Simulation summary

[GGA-PBEsol] InBN2 (P-4m2, No. 115), -3% (001) biaxial strain (remark: doubtful): static dielectric constant = 17.0
[GGA-PBEsol] calcium silicofluoride (Fm-3m, No. 225): static dielectric constant = 4.4
[GGA-PBEsol] ordered Ba0.75Sr0.25F2 (Pm-3m, No. 221): static dielectric constant = 8.2
[GGA-PBEsol] 2H-SiC (P63mc), -1.5% biaxial strain in the (0001) plane: static dielectric constant = 10.4; vs observed: unstrained SiC (hexagonal, P63mc): static permittivity = 10 (300 K)
[GGA-PBEsol] Cs2SnBr4Cl2 (I4/mmm): static dielectric constant = 6.7
[GGA-PBEsol] cubic Rb3Sb (Fm-3m) (remark: doubtful): static dielectric constant = 19.7
[GGA-PBEsol] BGaAl2N4 (I-4, No. 82): static dielectric constant = 9.6
[GGA-PBEsol] zinc-blende CdTe (F-43m), at 6 GPa (remark: doubtful): static dielectric constant = 10.6; vs observed: CdTe (zincblende, F-43m) at ambient pressure: static permittivity = 10.2 (300 K)
[GGA-PBEsol] YScP2O8 (I-4m2, No. 119): static dielectric constant = 11.1
[GGA-PBEsol] boron thiophosphate (I-4, No. 82): static dielectric constant = 8.4
[GGA-PBEsol] BeZnS2 (P-4m2): static dielectric constant = 8.3
[PBE+D3(BJ)] GaBP2 (R3m, No. 160) (remark: doubtful): static dielectric constant = 11.4
[GGA-PBEsol] ScGaAlN3 (I4mm, No. 107) (remark: doubtful): static dielectric constant = 63.6
[GGA-PBEsol] InAl2P2As (I-4m2, No. 119): static dielectric constant = 11.9
[GGA-PBEsol] ordered Cd0.5Zn0.5S (P-4m2, No. 115): static dielectric constant = 9.6
[GGA-PBEsol] MgZnSe2 (R-3m) (remark: doubtful): static dielectric constant = 36.0